Formula & Case & Functional & Remark & Binding energy (positive if bound) relative to interstitial H 6.5 Å into the amorphous Al2O3 (Fermi level at the VBM of monolayer MoS2) [eV] \\
\hline
near-interfacial O-DB (backed by 2 Al, H added) in the amorphous Al$_{2}$O$_{3}$/1L-MoS$_{2}$ stack & a-Al$_{2}$O$_{3}$ side of interface 1, d = 1.3 Å & HSE06+D3(BJ) & one site in one model; the defect moves or rebonds away from this site; includes a wider rearrangement of the stack; its depth differs with its charge; a lower structure may be missing; not checked against measurements & -0.13 \\